Computed values

Crystal & Space group & Case & Method & Remark & Electron affinity (EA) [eV] \\
\hline
2H-WTe2 & P63/mmc & 2D sheet, 2 layers & HSE06@PBE & - & 3.31 \\
Sn2S3Se & - & neutral Va_Se center in a sheet, 36-atom cell & revPBE & - & 5.00 \\
Sb4Se3Te3 & Pmn21 & 2D sheet, 2 layers & PBE+D3(BJ) & - & 4.13 \\
In2AlAs2Sb & Imm2 & (100) surface, 6.5 Å film & PBE & - & 4.54 \\
K2Pb2Si2O7 & P-3 & (10-10) surface, 5.0 Å film & PBEsol & - & 1.57 \\
Mo2Te3S & Cm & 2D sheet, 1 layer & vdW-DF-C09 & doubtful & 4.25 \\
NaLiCl2 (110) & P4/mmm & 8.1 Å film & PBE & - & 1.39 \\
SnGeSSe & P21/m & sheet, 1 layer & rev-vdW-DF2 & - & 3.94 \\